crystal & system & theory & remark & mean O-C ICOHP (added O bonded to 2 C) [eV] & mean O-C bond order ICOBI (added O bonded to 2 C) \\
\hline
initially bare diamond(100), with symmetric dimers (2×1), after adsorbing 23.7 O per nm² & 1.01 nm² cell & r2SCAN+rVV10 & a rebuilt layer, which a real surface needn't reach; from a provisional projection; r2SCAN+rVV10's magnetism here may be an artefact & -13.06 & 0.96 \\